Within LDA, Cu5NiSn2 (Pmm2, no. 25) is found to have an electronic density of states near the Fermi level (within about 0.2 eV) of 0.341 states/eV per atom.
Within SevenNet-l3i5 (machine-learned potential), a 2D form of CrCl3 (in-plane εxx = εyy = +1.5%) is found to have a wavenumber of the lowest-lying optical phonon at the Brillouin zone centre (negative if imaginary) of 107.7 1/cm.
Sr2Hf2SiCl5 (Immm, no. 71) was studied in MACE-MPA-0 (machine-learned potential), where its bulk modulus B equals 46 GPa.
Within r2SCAN, h-TiAl2 is found to have a maximum distance from Al to its first-shell neighbors of 2.884 Å.
MnFeGa4O8 (F-43m) (at 9 GPa) was studied in LDA (remark: doubtful), where its electronic density of states near the Fermi level (within about 0.4 eV) equals 1.109 states/eV per atom.
C14 Laves phase ThMn2 (P63/mmc) (+1.5% shear strain between [0001] and [1-100]) was studied in r2SCAN, where its nearest-neighbor distance averaged over all atoms equals 2.882 Å, its shortest Mn nearest-neighbour distance equals 2.685 Å and its maximum distance from Mn to its first-shell neighbors equals 3.309 Å.
ordered Mo0.75W0.25S2 (Imm2, no. 44) (ε_biax = +1.5% in the (010) plane, all other strains zero) was studied in PBE+D3(BJ), where its orientationally averaged effective hole mass (harmonic average) equals 0.655 m₀, its elastic strain energy equals 6.478 meV atom⁻¹ and its mean biaxial stress (tension positive) equals 4.116 GPa.
Within PBE+D3(BJ), MoReS2Se2 (Cm, no. 8) is found to have a shortest Se nearest-neighbour distance of 2.524 Å and a maximum distance from Se to its first-shell neighbors of 2.579 Å.
ordered In0.2Ga0.6Al0.2P (R3m, no. 160) was studied in r²SCAN+rVV10, where its electron effective mass m* equals 0.16 m₀.
Ge (P43212) was studied in MS2, where its theoretical energy gap equals 0.50 eV.
Within PBE, Mo4CoPtNi2 (P4/mmm, no. 123) is found to have an electronic density of states near the Fermi level (within about 0.2 eV) of 0.753 states/eV per atom, a spin polarization P close to the Fermi level of 10.00 % and a largest on-site spin moment of 0.895 μB.
ordered Zr0.5Hf0.5O2 (P-4m2, no. 115) was studied in PBEsol, where its formation energy from the elements equals -3.56 eV/atom.